Computed values

Calculations on SnPb2F6 in Aem2, #39 with r2SCAN, of the electrons alone, at long wavelengths yield a birefringence of 0.055 and a refractive index of 1.857.

With r2SCAN, of the electrons alone, at long wavelengths, we obtain for HfCl2F2 in P2/c, #13 a birefringence of 0.167 and a refractive index of 1.606.

With r2SCAN, of the electrons alone, at long wavelengths, we obtain for AlSCNCl2 in Pmc21, #26 a birefringence of 0.189 and a refractive index of 1.814.

Calculations on Mg2ThC2 in P-3m1, #164 with HSE06+D3, of the electrons alone, at long wavelengths yield a birefringence of 0.257 and a refractive index of 3.444.

Calculations on Ti2O5C2N2 in C2/m, #12 with r2SCAN, of the electrons alone, at long wavelengths yield a birefringence of 0.386 and a refractive index of 2.192.

With r2SCAN, of the electrons alone, at long wavelengths, we obtain for CdBeSi2As4 in I-4, #82 a birefringence of 0.052 and a refractive index of 3.270.

With r2SCAN, of the electrons alone, at long wavelengths, we obtain for hexagonal SrLiPO4 in P63, #173 a birefringence of 0.013 and a refractive index of 1.614.

With r2SCAN, of the electrons alone, at long wavelengths, we obtain for NaKCl2 in P4/mmm, #123 a birefringence of 0.001 and a refractive index of 1.529.